Simulation summary

We ran GGA-PBEsol on Co substituting for Mn in MnAuSb (F-43m) (25% Co) (remark: not the ground state) and found that its lattice constant a is 6.297 Å, its average distance from the dopant site to its 4 nearest neighbors is 2.720 Å and its relative change in volume per atom is -1.989 %.
We ran GGA-PBEsol on N_O (3-fold site) in orthorhombic HfO2 (hafnia) (Pca21) (with 12.5% nitrogen) and found that its lattice constant a is 5.211 Å, its cell parameter along the b axis is 5.019 Å, its lattice parameter c is 5.065 Å, its average distance from the dopant site to its 3 nearest neighbors is 2.147 Å and its relative change in volume per atom is 1.396 %.
We ran PBE+D3(BJ) on Bi_Se (next to 3 Nb) in trigonal WNbS2Se2 (P3m1) (with 12.5% bismuth) and found that its lattice constant a is 3.249 Å, its lattice parameter c is 12.84 Å, its average distance from the dopant site to its 3 nearest neighbors is 3.022 Å and its relative change in volume per atom is 1.520 %.
When monoclinic LiFeTiO4 (C2) is calculated with GGA-PBE, the lattice constant a is 5.516 Å, the cell parameter along the b axis is 9.508 Å and the lattice parameter c is 3.841 Å.
We ran GGA-PBE on N substituting for O (site 2 of 3) in Ta2O5 (Cmmm) (20% N) and found that its lattice constant a is 3.927 Å, its cell parameter along the b axis is 13.25 Å, its lattice parameter c is 3.904 Å, its average distance from the dopant site to its 3 nearest neighbors is 2.095 Å and its relative change in volume per atom is 2.550 %.
We ran GGA-PBE on a (001) film of HfTa2C3 (about 10 Å thick ({110} on the underlying cubic axes)) and found that its lattice constant a is 3.200 Å, its cell parameter along the b axis is 4.530 Å, its nearest-neighbor distance averaged over all atoms is 2.212 Å and its distance between the outermost atomic planes is 8.090 Å.
When monoclinic TaAl4 (C2/m) is calculated with GGA-PBE, the lattice constant a is 5.116 Å, the cell parameter along the b axis is 2.978 Å, the lattice parameter c is 11.28 Å, the ρ is 5.651 g/cm³, the nearest-neighbor distance averaged over all atoms is 2.789 Å and the average distance between Ta and its 12 nearest neighbours is 2.899 Å.
When trigonal InGaN2 (P3m1) (at a (0001) biaxial strain of -1%, indices referred to the ordered structure's axes) is calculated with GGA-PBE, the lattice constant a is 3.364 Å and the lattice parameter c is 5.593 Å.
We ran PBE+D3(BJ) on rhombohedral Sn3SSe5 (R3) and found that its lattice constant a is 6.591 Å, its lattice parameter c is 17.92 Å, its ρ is 5.787 g/cm³, its nearest-neighbor distance averaged over all atoms is 2.667 Å and its avg. interlayer spacing is 5.973 Å.
When Nb_Ti in tetragonal ZrTiO4 (zirconium titanate) (I-4m2) (1-in-5 doping, with -1% equibiaxial strain parallel to (001)) is calculated with GGA-PBEsol, the lattice constant a is 3.848 Å, the lattice parameter c is 10.36 Å, the average distance from the dopant site to its 6 nearest neighbors is 1.988 Å and the relative change in volume per atom is 1.051 %.
We ran DFT-LDA on Si_Ga (site 1 of 3) in triclinic GaAlAs2 (P1) (on 1 of 6 sublattice sites) and found that its lattice constant a is 4.013 Å, its cell parameter along the b axis is 6.486 Å, its lattice parameter c is 10.39 Å, its average distance from the dopant site to its 4 nearest neighbors is 2.391 Å and its relative change in volume per atom is -0.003 %.
We ran GGA-PBEsol on monoclinic LiPSe2 (C2/m) and found that its lattice constant a is 7.587 Å, its cell parameter along the b axis is 7.633 Å, its lattice parameter c is 5.459 Å, its ρ is 4.130 g/cm³, its nearest-neighbor distance averaged over all atoms is 2.386 Å and its average distance between P and its 3 nearest neighbours is 2.353 Å.
We ran GGA-PBEsol on tetragonal CrCo (P4/mmm) and found that its lattice constant a is 2.443 Å, its lattice parameter c is 3.492 Å, its ρ is 8.841 g/cm³, its nearest-neighbor distance averaged over all atoms is 2.443 Å and its minimum interatomic distance is 2.443 Å.
When Sn_Al (next to 1 As and 3 Sb) in trigonal Al6As2PSb3 (P31m) (on 1 of 18 sublattice sites) is calculated with GGA-PBEsol, the lattice constant a is 7.245 Å, the lattice parameter c is 6.818 Å, the average distance from the dopant site to its 4 nearest neighbors is 2.738 Å and the relative change in volume per atom is 1.148 %.
When C_N (site 1 of 3) in orthorhombic BaSi6N8 (Imm2) (with 12.5% carbon) is calculated with r²SCAN, the lattice constant a is 8.015 Å, the cell parameter along the b axis is 9.358 Å, the lattice parameter c is 4.907 Å, the average distance from the dopant site to its 3 nearest neighbors is 1.825 Å and the relative change in volume per atom is 2.459 %.
We ran GGA-PBEsol on V2SeS (Pmmn) and found that its lattice constant a is 3.216 Å, its cell parameter along the b axis is 6.145 Å, its lattice parameter c is 5.734 Å, its ρ is 6.240 g/cm³, its nearest-neighbor distance averaged over all atoms is 2.353 Å and its minimum interatomic distance is 2.290 Å.